A neutral vacant O site (site 4 of 7) in ThTa2O7 [P-1, #2] (40-atom cell, from the pure elements) was studied in BEEF-vdW (remark: doubtful: it includes the strain energy of another functional's geometry), where its formation enthalpy equals 5.58 eV. Within DFT (PBEsol), a neutral Si-on-Ru antisite in LiTaRuSi [F-43m, #216] (32-atom cell, from the pure elements) (remark: doubtful) is found to have a formation enthalpy of 5.01 eV. Within hybrid DFT (HSE06), a neutral H interstitial in CuFe2S3 [Pnma] (24-atom cell, from the pure elements) (remark: doubtful: it includes the strain energy of another functional's geometry) is found to have a formation enthalpy of -3.93 eV. A neutral H interstitial in Mg3Au2Zn2 [Cmmm] (28-atom cell, from the pure elements) was studied in AM05 (remark: doubtful: it includes the strain energy of another functional's geometry), where its formation enthalpy equals 0.50 eV. Within DFT (PBEsol), a neutral Co-on-Ac antisite in Ac2CoSnO6 [C2/m, #12] (30-atom cell, from the pure elements) (remark: not the ground state) is found to have a formation enthalpy of 7.70 eV. Within hybrid DFT (HSE06), neutral H in an interstitial position in ordered In0.8Ga0.2P [I-4, #82] (30-atom cell, from the pure elements) (remark: doubtful: it includes the strain energy of another functional's geometry) is found to have a formation enthalpy of 2.17 eV. Within hybrid DFT (HSE06), a neutral F vacancy in LiSrZnF6 [P312] (27-atom cell, from the pure elements) (remark: doubtful: it includes the strain energy of another functional's geometry) is found to have a formation enthalpy of -0.82 eV. Within DFT (PBEsol), a neutral vacant Mn site (site 2 of 2) in MnBi2Te4 [P-1, #2] (28-atom cell, from the pure elements) (remark: not the ground state) is found to have a formation enthalpy of 0.28 eV. A neutral K vacancy in K2Li3I5 [C2/m] (30-atom cell, from the pure elements) was studied in DFT (PBEsol), where its formation enthalpy equals 3.97 eV. Within vdW-DF3-opt2, a neutral In-on-Bi antisite in CaIn2Bi [P4/mmm] (32-atom cell, from the pure elements) (remark: doubtful: it includes the strain energy of another functional's geometry) is found to have a formation enthalpy of 0.42 eV. Within OFR2, a neutral Zr-on-Hf antisite in HfZrAuAg [P4mm, #99] (32-atom cell, from the pure elements) (remark: doubtful: it includes the strain energy of another functional's geometry) is found to have a formation enthalpy of -0.02 eV. A neutral vacant O site (site 7 of 8) in ordered Mg0.875Zn0.125O [Cm, #8] (32-atom cell, from the pure elements) was studied in hybrid DFT (HSE06), where its formation enthalpy equals 6.33 eV. A neutral vacant Sb site (site 2 of 2) in Al3PAsSb [C222, #21] (72-atom cell, from the pure elements) was studied in DFT (r2SCAN), where its formation enthalpy equals 2.55 eV. Neutral O in an interstitial position in VGe2 [I4/mmm, #139] (27-atom cell, V-rich) was studied in r2SCAN+D3(BJ), where its formation enthalpy equals 2.05 eV. A neutral Sb vacancy (site 2 of 6) in InAl5Sb6 [Pm] (24-atom cell, from the pure elements) was studied in MS0 (remark: doubtful: it includes the strain energy of another functional's geometry), where its formation enthalpy equals 3.38 eV. Within optB88-vdW, a neutral H interstitial in Ca3Mg2Ag [C2/m] (36-atom cell, from the pure elements) (remark: doubtful: it includes the strain energy of another functional's geometry) is found to have a formation enthalpy of -0.47 eV.